Q: What does DD-r²SCANH with spin-orbit coupling give for Cs$_{2}$GeCl$_{2}$F$_{2}$ (Pnma)?
A: The difference between the lowest direct and fundamental band gaps (E$_{dir}$ − E$_{g}$) in DD-r2SCANH is 0.10 eV.

Q: What does DD-r²SCANH with spin-orbit coupling give for CdSr$_{2}$P$_{2}$ (Cmc2$_{1}$)?
A: The difference between the lowest direct and fundamental band gaps (E$_{dir}$ − E$_{g}$) in DD-r2SCANH is 0.00 eV.

Task: estimate the DD-r²SCANH with spin-orbit coupling result for MgPb$_{4}$SeS$_{4}$ (I4/m).
Answer: difference between the lowest direct and fundamental band gaps (E$_{dir}$ − E$_{g}$) in DD-r2SCANH 0.11 eV

Q: What does DD-r²SCANH with spin-orbit coupling give for W3Te2S4 (Fmm2)?
A: The difference between the lowest direct and fundamental band gaps (E$_{dir}$ − E$_{g}$) in DD-r2SCANH is 0.45 eV.

Task: estimate the DD-r²SCANH with spin-orbit coupling result for hafnium carbodiimide (Pbcn).
Answer: difference between the lowest direct and fundamental band gaps (E$_{dir}$ − E$_{g}$) in DD-r2SCANH 0.00 eV

Q: What does DD-r²SCANH give for calcium titanate (Pna2$_{1}$)?
A: The difference between the lowest direct and fundamental band gaps (E$_{dir}$ − E$_{g}$) in DD-r2SCANH is 0.07 eV.

Task: estimate the DD-r²SCANH with spin-orbit coupling result for PbHg3Ti4O12 (Im-3).
Answer: difference between the lowest direct and fundamental band gaps (E$_{dir}$ − E$_{g}$) in DD-r2SCANH 0.00 eV

Task: estimate the DD-r²SCANH result for potassium metaborate (R-3c).
Answer: difference between the lowest direct and fundamental band gaps (E$_{dir}$ − E$_{g}$) in DD-r2SCANH 0.00 eV